Calculated properties

formula  symmetry  system  functional  remark  result
BaCa2MgSi2O8  P-3  Al on Si's site, in the growth that favours it most  r²SCAN with HSE06 band edges  -  formation energy in the +2 charge state with the Fermi level at the valence band maximum 1.93 eV; formation energy in the +1 charge state with the Fermi level at the valence band maximum 1.76 eV; formation energy in the 0 charge state with the Fermi level at the valence band maximum 1.83 eV; formation energy in the -1 charge state with the Fermi level at the valence band maximum 3.20 eV
YSc2In3Se6  C2/m  Sc vacancy, in the growth that favours it most  r²SCAN+rVV10 with HSE06 band edges  -  formation energy in the 0 charge state with the Fermi level at the valence band maximum 0.45 eV; formation energy in the -1 charge state with the Fermi level at the valence band maximum 0.45 eV; formation energy in the -2 charge state with the Fermi level at the valence band maximum 0.46 eV; formation energy in the -3 charge state with the Fermi level at the valence band maximum 0.48 eV
K2LiAlH6  R-3m, rhombohedral  Li-on-K antisite, site 6c at 0 0 0.29, in equilibrium with the phases into which the crystal would decompose  r²SCAN with HSE06 band edges  -  formation energy in the 0 charge state with the Fermi level at the valence band maximum 1.17 eV; formation energy in the -1 charge state with the Fermi level at the valence band maximum 5.17 eV
SrTe3O8  P42/m, tetragonal  O vacancy, site 8k at 0.19 0.59 0.19, in the growth that favours it most  r²SCAN with HSE06 band edges  further charges may be stable  formation energy in the +2 charge state with the Fermi level at the valence band maximum -2.03 eV; formation energy in the +1 charge state with the Fermi level at the valence band maximum -0.40 eV; formation energy in the 0 charge state with the Fermi level at the valence band maximum 0.84 eV